Simulation summary

rev-vdW-DF2 run on WTaS2Te2 [Cm] finished: mean density of states in a window of roughly ±0.2 eV centred on E_F = 0.683 states/eV per atom
r2SCAN meta-GGA run on bcc vanadium metal, (110) surface, film 12.6 angstroms in thickness finished: mean density of states in a window of roughly ±0.2 eV centred on E_F = 1.533 states/eV per atom
DFT (PBE) run on zirconium(III) nitride [P63/mmc], (10-10) surface, film 8.3 angstroms in thickness finished: mean density of states in a window of roughly ±0.2 eV centred on E_F = 0.387 states/eV per atom
LDA (VWN) run on 2H-tantalum disulphide [P63/mmc], ultrathin sheet, 3 layers thick finished: mean density of states in a window of roughly ±0.2 eV centred on E_F = 0.756 states/eV per atom
DFT-LDA run on AuCdSb [F-43m], (110) surface, 9.4 Å film finished: mean density of states in a window of roughly ±0.2 eV centred on E_F = 0.282 states/eV per atom
DFT (PBEsol) run on TaTiSi4 [F222], (110) surface, 4.1 Å film finished: mean density of states in a window of roughly ±0.2 eV centred on E_F = 0.693 states/eV per atom
rev-vdW-DF2 run on FeCoTe2 [P-4m2], sheet, 2 layers (remark: doubtful) finished: mean density of states in a window of roughly ±0.2 eV centred on E_F = 0.669 states/eV per atom
DFT-LDA run on IrNi2Au [Pmmm], (110) surface, 6.5 Å film finished: mean density of states in a window of roughly ±0.2 eV centred on E_F = 1.750 states/eV per atom, spin polarisation of the electronic states near the Fermi level = -20.32 %, maximum spin magnetic moment on a single atom = 0.577 Bohr magnetons
DFT (PBEsol) run on CoCuTe4 [P21/c], (001) surface, 12.7 Å film finished: mean density of states in a window of roughly ±0.2 eV centred on E_F = 0.588 states/eV per atom
DFT (PBE) run on AgNi [P-6m2] (remark: doubtful) finished: mean density of states in a window of roughly ±0.2 eV centred on E_F = 1.050 states/eV per atom, spin polarisation of the electronic states near the Fermi level = -43.12 %
r2SCAN meta-GGA run on PrAg2Si2 [I4/mmm], (100) surface, 4.2 Å film finished: mean density of states in a window of roughly ±0.2 eV centred on E_F = 0.885 states/eV per atom, spin polarisation of the electronic states near the Fermi level = 43.69 %, maximum spin magnetic moment on a single atom = 2.122 Bohr magnetons
r2SCAN meta-GGA run on TiNiSi4 [P4/mmm], (101) surface, 6.3 Å film finished: mean density of states in a window of roughly ±0.2 eV centred on E_F = 0.345 states/eV per atom
r2SCAN meta-GGA run on ZnCuAgPt [Pmm2], (110) surface, film 6.7 angstroms in thickness finished: mean density of states in a window of roughly ±0.2 eV centred on E_F = 0.393 states/eV per atom
r2SCAN meta-GGA run on titanium(II) selenide [Pnma] finished: mean density of states in a window of roughly ±0.2 eV centred on E_F = 0.526 states/eV per atom
DFT (PBEsol) run on Pt2Mo-type Ni2V [Immm], (001) surface, film 3.8 angstroms in thickness finished: mean density of states in a window of roughly ±0.2 eV centred on E_F = 2.020 states/eV per atom
revPBE run on InAu3 [I4/mmm], (100) surface, film 8.3 angstroms in thickness (remark: doubtful) finished: mean density of states in a window of roughly ±0.2 eV centred on E_F = 0.339 states/eV per atom